{"compound": "PbGe2C", "space_group": "R3m, rhombohedral", "method": "rev-vdW-DF2", "enthalpy of formation [eV/atom]": 0.68}
{"compound": "SbBN2", "space_group": "P-6m2, hexagonal", "method": "MACE-MPA-0 (machine-learned potential)", "remark": "doubtful: it includes the strain energy of another functional's geometry", "enthalpy of formation [eV/atom]": 1.29}
{"compound": "Ga7BAs8", "space_group": "Pm, monoclinic", "method": "PET-OMAD-S (machine-learned potential)", "enthalpy of formation [eV/atom]": -0.23}
{"compound": "ordered InTe0.5S0.5", "space_group": "Ima2, orthorhombic", "method": "r²SCAN", "enthalpy of formation [eV/atom]": -0.46}
{"compound": "rutile-type ZrO2", "lab value": "ZrO2 (phase not stated): formation enthalpy -1100.6 kJ/mol (298 K)", "method": "PBE", "enthalpy of formation [eV/atom]": -3.42}
{"compound": "HfNb3Si4", "space_group": "Pmm2, orthorhombic", "method": "r²SCAN", "remark": "doubtful: it includes the strain energy of another functional's geometry", "enthalpy of formation [eV/atom]": -0.36}
{"compound": "Nb2CoNiSi2", "space_group": "R-3m", "method": "TPSS", "remark": "doubtful: it includes the strain energy of another functional's geometry", "enthalpy of formation [eV/atom]": -0.10}
{"compound": "Ti3V3Al2C4", "space_group": "P3m1, trigonal", "method": "SevenNet-l3i5 (machine-learned potential)", "enthalpy of formation [eV/atom]": -0.69}
{"compound": "AlPN2", "space_group": "Pmma, orthorhombic", "method": "r²SCAN", "remark": "doubtful: it includes the strain energy of another functional's geometry", "enthalpy of formation [eV/atom]": -0.21}
{"compound": "Ni3In5Sn3Sb", "space_group": "Amm2, orthorhombic", "method": "PET-OMat-S (machine-learned potential)", "enthalpy of formation [eV/atom]": -0.08}
{"compound": "Ga6P2AsSb3", "space_group": "Pm, monoclinic", "method": "PBEsol", "enthalpy of formation [eV/atom]": -0.19}
{"compound": "AlB6N7", "space_group": "Fmm2, orthorhombic", "method": "r2SCAN+rVV10", "remark": "doubtful: it includes the strain energy of another functional's geometry", "enthalpy of formation [eV/atom]": -1.31}
{"compound": "SrPbF4", "space_group": "P4/mmm, tetragonal", "method": "PBE+D3(BJ)", "remark": "doubtful: it includes the strain energy of another functional's geometry", "enthalpy of formation [eV/atom]": -3.18}
{"compound": "TaMnB4", "space_group": "Pmmm", "method": "PBE", "enthalpy of formation [eV/atom]": -0.44}
{"compound": "In4Al4NP7", "space_group": "Cm", "method": "SevenNet-0 (machine-learned potential)", "enthalpy of formation [eV/atom]": -0.36}
{"compound": "H2O", "space_group": "C2221, orthorhombic", "lab value": "H2O (ice, P63/mmc): formation enthalpy -292.72 kJ/mol (298 K)", "method": "r2SCAN+D3(BJ)", "enthalpy of formation [eV/atom]": -1.03}
{"compound": "HoNi2GeC", "space_group": "Cmcm, orthorhombic", "method": "PBE", "enthalpy of formation [eV/atom]": -0.40}
{"compound": "BiSbSe3", "space_group": "Cm, monoclinic", "method": "MACE-MPA-0 (machine-learned potential)", "remark": "doubtful: it includes the strain energy of another functional's geometry", "enthalpy of formation [eV/atom]": -0.26}
{"compound": "Zr3VS8", "system": "nanosheet", "method": "PBE", "remark": "doubtful: it includes the strain energy of another functional's geometry", "enthalpy of formation [eV/atom]": -1.34}
{"compound": "8H-SiC", "system": "started as P63mc (form 1)", "lab value": "SiC (β, cubic, F-43m): formation enthalpy -65.3 kJ/mol (298 K)", "method": "PW91", "remark": "doubtful: it includes the strain energy of another functional's geometry", "enthalpy of formation [eV/atom]": -0.26}
{"compound": "rock-salt TiC", "space_group": "Fm-3m", "lab value": "formation enthalpy -184.6 kJ/mol, or -0.9567 eV/atom", "method": "PBE", "enthalpy of formation [eV/atom]": -0.91}
{"compound": "Sn2SiC3", "space_group": "Cm, monoclinic", "method": "PBE", "remark": "doubtful: it includes the strain energy of another functional's geometry", "enthalpy of formation [eV/atom]": 0.49}
{"compound": "LaAgAl3", "space_group": "I4mm, tetragonal", "method": "rev-vdW-DF2", "enthalpy of formation [eV/atom]": -0.47}
{"compound": "Au4C2N3F3", "space_group": "P-62m, hexagonal", "method": "vdW-DF2", "enthalpy of formation [eV/atom]": 0.39}